compound, system, theory, remark, segregation energy from its most stable site in bulk Ir (negative if bound) (most stable site) [eV]
Mo at the Σ5 (210)[001] symmetric tilt grain boundary of Ir (fcc), areal solute density 1.21 atoms/nm², DFT-PBEsol, the same calculation in r2SCAN missed its lab check, -0.09